{"compound": "amorphous Al0.5Y0.5O0.91N0.39/GaN stack", "method": "dielectric-dependent PBE0", "remark": "a learned potential made the glass", "computed E_g,ins [eV]": 4.562}
{"compound": "amorphous B0.8La0.2O1.5 on 4H-SiC", "method": "dielectric-dependent PBE0", "remark": "a learned potential made the glass", "computed E_g,ins [eV]": 8.084}